Calculated properties

## gas-phase reaction InCpCl2 → InCpCl + Cl
CCSD(T)//PBE0-D3(BJ) results
remark: not checked against measurements
BDE at 298 K: 353.0 kJ mol⁻¹